Calculations on interstitial H near the interface of HfO2 on Si(001) (3.7 Å into the Si from interface 1, the upper (001) face of Si against HfO2, bonded to 2 Si at charge +1, bonded to 1 Si at charge -1) with r²SCAN (remark: one site in one model; its depth differs with its charge; the same calculation in HSE06 missed its lab check) yield a U_eff = E(q+1) + E(q−1) − 2E(q) at q = 0 of 0.15 eV.